r²SCAN+rVV10 on rev-vdW-DF2 geometries gives Sc single atom + V_S(top) in free-standing 1H-NbS₂ monolayer (remark: not checked against measurements; noisy, as this method makes the sheet falsely magnetic) a permeation barrier through the sheet from the upper side, relative to the adsorption site where the atom lands of 2.62 eV and a crossing barrier from the lower face to the upper face, with the landed adatom as initial state of 2.61 eV.
ωB97M-V//ωB97X-D3(BJ) gives the gas-phase ion-pair formation e⁻ + HfF2Cl → HfF2⁺ + Cl⁻ + e⁻ (remark: not checked against measurements) a thermochemical reaction threshold ΔE(0 K) of 9.18 eV.
r²SCAN+rVV10 gives a Ta atom (bonded to 5 N) of gaseous pentakis(dimethylamido)tantalum (Ta(NMe2)5) (free molecule) a shortest Ta–N bond of 1.98 Å and a largest bond length d(Ta–N) of 2.04 Å.
r²SCAN ΔSCF on r²SCAN+rVV10 geometries predicts that a C atom (bonded to H, O and C) of intact adsorbed MeCHO on SiO₂ (amorphous, dried, strained and exposed Si, free OH: 1.4/nm²) (θ = 0.69 nm⁻²) (remark: not checked against measurements; one small patch, and a learned potential made the glass; the surface is metastable, as it has a lower form; at best metastable, as a reacted form is lower) has an initial-state part of the C 1s shift (relative to C bonded to H, O and C in gaseous MeCHO) of 2.86 eV.
LAK on r²SCAN geometries gives the 4H polytype of SiC (P6₃mc) with boron substituted for 2.08% of its silicon atoms (1.0×10²¹ dopants per cm³) (periodic neutral impurity centers of 3m symmetry, hexagonal site with a first shell of 4 C, pristine r2SCAN lattice vectors, non-SOC calculation) (remark: not checked against measurements; another form is close in energy, and other methods may prefer it) a shift of the valence band maximum on doping, referenced to the host atomic cores of 0.117 eV, a VBM spectral weight of 96 %, a B character of the VBM of 1.2 %, a shift of the conduction band minimum on doping, referenced to the host atomic cores of 0.087 eV, a CBM spectral weight of 99 % and a B share of the CB edge of 0.1 %.
RPBE on rescaled r²SCAN geometries predicts that a free-standing 1.23 nm thick (111) film of CoSi2 (Fm-3m) (12 atomic layers, both faces Si-terminated and cut 0.77 Å above the next Co layer, with 8.2 O atoms/nm² adsorbed in an ordered layer on the top face) (remark: this method missed its lab check on elements' work functions) has an average work function of the top and bottom surfaces of 5.88 eV.
r2SCAN gives a Zn atom (bonded to 3 O; to 4 O without the defect; 3.09 Å from the defect) at an O vacancy (charge +2; the missing O was bonded to 1 In, 1 Ga and 1 Zn; nearest metals In at 1.8 Å, Zn at 2.1 Å, Ga at 2.5 Å, Zn at 2.8 Å and Zn at 3.1 Å) in low-density amorphous structure of InGaZnO₄ at 5.24 grams per cubic centimetre (remark: such values missed their lab check; a learned potential made the glass; includes a lasting rearrangement of the glass) a ⁶⁷Zn quadrupolar coupling constant C_Q of 47.6 MHz and a quadrupole asymmetry parameter η of 0.23.
r²SCAN+rVV10 predicts that a surface Mo atom (bonded to 10 Mo, and to C of the adsorbate; level with the adsorbate-free surface's top heavy atom; one of 6 alike) beside reacted InMe3 (split into CH3In (on Mo) and 2 × CH3 (on Mo)) on clean (110) surface of molybdenum (θ = 0.89 nm⁻²) (remark: other products may be lower) has a minimum Mo–Mo bond length of 2.66 Å, a longest Mo–Mo bond length of 3.18 Å and a length of the Mo-C bond to the adsorbed species of 2.43 Å.
B2GP-PLYP-D3(BJ)//ωB97X-D3(BJ) predicts that dissociative ionization of gaseous MnF₂ into MnF + F⁺ + 2 e⁻ by electron impact (remark: not checked against measurements) has a thermochemical reaction threshold ΔE(0 K) of 22.90 eV.
r²SCAN+rVV10 gives the reaction HfI4 → HfI3* + I* at a full inhibitor layer of trimethoxy(propyl)silane (bound by Si(nPr)(OMe)3 → SiC5H13O2* + CH2O* + ½ H2; 2.0 per nm²), less one molecule per cell, on bare W(110) (1.48 nm² cell) (remark: not checked against measurements; the reference layer relaxed to a lower form) a transition-state level, with the zero of energy at the separated reactants of -4.29 eV, a barrier height measured from the adsorbed state of 0.35 eV, a TS energy on the inhibited surface relative to that on the uninhibited surface, each at its best site of 0.91 eV and a reaction energy with the products still adsorbed, referenced to the separated reactants of -4.29 eV.
r²SCAN + Boltzmann transport with a constant mean free path predicts that La₅Ni₂Al₃ (No. 63) (r2SCAN-relaxed structure, b < c < a) (remark: not checked against measurements) has a transverse orbital magnetoresistance Δρ/ρ at Bλ = 100 T nm (averaged over three axes) of 4.3 %, a transverse orbital magnetoresistance Δρ/ρ at Bλ = 1000 T nm (averaged over three axes) of 81 %, a longitudinal orbital magnetoresistance Δρ/ρ at Bℓ = 100 T nm, averaged over three axes of 2.2 % and a longitudinal orbital magnetoresistance Δρ/ρ at Bℓ = 1000 T nm, averaged over three axes of 34 %.
HSE06+D3(BJ)//r²SCAN+rVV10 gives a 6-atom Pt cluster on CH₃-terminated Si(111), with one CH₃ per top-layer Si atom (lowest-energy isomer identified, without surface reaction) (remark: the same calculation in r2SCAN+rVV10 missed its lab check; a larger cell may hold a lower, longer shape; includes a reaction with the surface; rests on an intact structure that is metastable against reacting with the surface) a per-atom dissociation energy of the supported cluster into isolated adatoms of -0.63 eV.
LC-ωPBE-D3(BJ)/SMD//B3LYP-D4 predicts that the aqueous cleavage of the Si-O bond of Si(CH(CH3)2)(OH)2-OSiH3 (a cluster model of a low-k film or a silane's monolayer) by acid hydrolysis with H3O⁺ (associative pathway, 3 additional explicit waters, etchant concentration 1 mol/L) (remark: this method missed its lab check; the change with temperature is unreliable; probably too high, as the hydronium must stay beside the bond) has a log10 k (Eyring, per bond, k in s⁻¹, 80 °C, 1 M etchant) of -3.2 and a log10 k (Eyring, per bond, k in s⁻¹, 160 °C, 1 M etchant) of -2.1.
r²SCAN+rVV10 gives wurtzite AlN alloyed with Be and Ge at 8.33% and 8.33% of the cation sites, respectively (0 GPa, Al₄₀Be₄Ge₄N₄₈ quasirandom supercell, single configuration) a mean in-plane Born effective charge of N (plane normal to c) of -2.52 e and a mean Z*33 of N (3 ∥ c) of -2.67 e.
r²SCAN + Landauer transport predicts that Mn substituting for Al at the (112)[1-10] symmetric tilt grain boundary in θ-CuAl2 (1.21 solute atoms per nm²) (remark: this method missed its lab check on pure metals' clean boundaries; may include another fault beside the boundary; a lower structure may exist; what a magnetic solute adds depends strongly on the functional; may not be converged) has a specific resistance of the spin-up channel of 1.24 fΩ m² and a specific resistance, ↓ spin channel only of 1.44 fΩ m².
r²SCAN+rVV10 predicts that one Ne atom in glassy Nb₂O₅ (solute at rest in its lowest-energy site in one amorphous cell, centred 2.77 Å from the nearest atom of the solute-free host, minimum solute–host separation r(Ne–O) = 2.82 Å) (remark: a learned potential made the glass) has an ω_harm of the guest (highest mode, fixed host) of 120 1/cm, a harmonic vibrational frequency of the guest's 2nd highest mode with the glass atoms frozen of 90 1/cm and a 3rd highest harmonic eigenfrequency of the guest with the glass immobilised of 70 1/cm.
PBE0-D3(BJ)/SMD//B3LYP-D4 predicts that the aqueous oxidation of the Si-Si bond of Si(OH)-Si under the dimer of a nine-atom cage cut from Si(100) and capped with H (a cluster model of silicon) by HO2⁻ (3 further explicit waters, etchant at 1 mol/L, multistep oxidation) (remark: this method missed its lab check) has a ΔG of the reactant complex vs. separated reactants (25 °C) of -21.4 kJ mol⁻¹, a ΔG_TS1 relative to the sum of the isolated reactants (Si–O bond making, T = 25 °C) of 17.6 kJ mol⁻¹, a free energy of the adduct intermediate relative to the isolated reactants at 25 °C of -2.9 kJ mol⁻¹, a G(TS2) − G(separated reactants) for Si–O bond making, Si–Si and O–O bond breaking and H transfer at 25 °C of 8.4 kJ mol⁻¹ and a free energy of the product complex with respect to the isolated reactants at 25 °C of -495.2 kJ mol⁻¹.
LAK + Landauer transport predicts that N at the asymmetric 82° grain boundary (-1 3 -2)/(-1 0 1) in C54 TiSi2 (lowest arrangement found, 4.97 solute atoms per nm², with a the shortest axis and c the longest) (remark: the same calculation in r2SCAN missed its lab check on pure metals' clean boundaries; the solute changed the boundary's structure; a lower structure may exist) has a solute-induced increase in specific grain boundary resistance of 0.32 fΩ m², a resistance-area product of 2.30 fΩ m², an average electron reflection coefficient, incident from the (-1 3 -2) grain of 59.1 %, an average electron reflection coefficient, incident from the (-1 0 1) grain of 60.0 % and an area-normalized Landauer conductance of 0.2594 ×10¹⁵ S/m².
transition-state theory on r²SCAN+rVV10 predicts that HfCl4 adsorbed on bare ruthenium(10-10) (slab cell with a surface area of 0.92 nm²) (remark: r2SCAN+rVV10's magnetism here may be an artefact) has an Ea(molecular desorption, 250 °C) in the Arrhenius rate law of 4.24 eV, a log₁₀ of the Arrhenius prefactor for desorption of the intact molecule, in s⁻¹, at 250 °C of 17.6, a log10 of the rate constant for non-dissociative desorption in s⁻¹ at 150 °C of -33.0, a log10 of the rate constant for non-dissociative desorption in s⁻¹ at 250 °C of -23.3, a log10 of the rate constant for non-dissociative desorption in s⁻¹ at 350 °C of -16.8 and a log10 of the rate constant for non-dissociative desorption in s⁻¹ at 450 °C of -12.1.
r²SCAN (VASP) gives Si on C's site at the quadruple Shockley stacking fault (4,4) on (0001) in SiC (P63mc) (4H polytype, Zhdanov numbers counted towards the Si face, charge 0) (remark: not checked against measurements) a ΔE_seg = E(site nearest fault plane) − E(bulk cubic site) of 0.034 eV and an E_seg at the lowest-energy site near the fault (referenced to the cubic site in the bulk, negative means bound) of 0.007 eV.
HSE06 predicts that hafnium-site lanthanum in monoclinic hafnium(IV) oxide (charge +1, spin 1, about C1 symmetry, nucleus: La with 7 O at 2.31 to 2.42 Å, part of the defect, 2.34 Å from the atom with the most spin) (remark: a lower, rearranged state exists) has a spin-up minus spin-down electron count in the atom's Voronoi cell of 0.038 electrons, a Ns↑ − Ns↓ in the atom's PAW sphere of 0.005 electrons, a net p-electron spin within the atom's projector augmented-wave sphere of 0.026 electrons, a d-orbital spin population in the atom's PAW sphere of 0.003 electrons and an atomic f spin population ρf (PAW sphere) of 0.005 electrons.
LAK on r²SCAN geometries gives an H atom (neighbours Zn at 2.08 Å (which has 3 O); nearest O at 2.37 and 2.62 Å; H at 0.764 Å) at an O vacancy holding two H (charge +1; as H2; the missing O was bonded to 2 Ga and 2 Zn; nearest metals Ga at 1.9 Å, Zn at 2.4 Å, Zn at 3.0 Å, Zn at 3.0 Å and Ga at 3.1 Å) in a-GaZnO (Ga:Zn = 1:1) (remark: a learned potential made the glass; this form is never the stable one in HSE06) a Ns↑ − Ns↓ in the atom's PAW sphere of 0.014 electrons.
r2SCAN predicts that a recoiling Si atom in Si3N4 (β-Si3N4 structure, bonded to 4 N, 182-atom cell at 0 K, kicked about 3° off [-1010], 55° from pointing at a bonded neighbour, on a line that passes 0.9 Å from the N atom 3.2 Å ahead, one trajectory after a recoil of 74 eV) (remark: not checked against measurements) has a highest potential energy of any trajectory frame, referenced to the ideal crystal of 55.09 eV.
HSE06 gives a vacancy of Se beside a vacancy of Se across the layer in free-standing monolayer 2H-MoSe2 (remark: such values missed their lab check) an acceptor ionization energy (1-/0) of 1.47 eV, a trap depth Ec − Et (1-/0) of 0.51 eV and a (0/-1) charge transition level relative to the vacuum level of -4.25 eV.